First-principles data

AgCaF3 (R3c, No. 161) / r²SCAN / average volume per atom 15.5 Å3/atom
epsilon-Fe3Ge, Ni(Fe) defect, substitution level 1/18 / PBEsol / electronic density of states near the Fermi level (within about 0.4 eV) 0.872 states/eV per atom / electron spin polarization in an energy window around EF -25.20 % / total spin magnetic moment of the cell 35.13 Bohr magnetons / largest local spin magnetic moment μ_spin 2.149 Bohr magnetons
RuMo3 (Pm-3n, No. 223), Mo(Ru)[0] defect, 32 atoms/cell / TM / electronic density of states near the Fermi level (within about 0.4 eV) 1.020 states/eV per atom
Cs2CeCl6 (cesium hexachlorocerate(IV)) (Fm-3m, No. 225), (111) slab, 12.2 Å thick layer / r²SCAN+D4 / electron affinity (EA) 5.28 eV
RbNbAsO5Cl (P4/nmm), Ta substituting for Nb, 1 in 4 / HISS / calculated max. energy gap near EF 5.766 eV / calculated energy gap between occupied and unoccupied states 5.766 eV
(010)-oriented WTi5Ge2Si2 surface (Cmmm, No. 65), 8.7 Å thick layer / PBEsol / work function φ 3.99 eV
Cd3Zn2SeTe4 (P1, No. 1) / HSE06 / calculated band gap Eg 1.74 eV
(100)-oriented Al4Ni2Co3Ru3 surface (P2/m, No. 10), 12.1 Å thick layer / PBEsol / mean nearest-neighbor separation 2.443 angstrom / vertical distance between the film's topmost and bottommost nuclei 10.46 angstrom / minimum interatomic distance 2.361 angstrom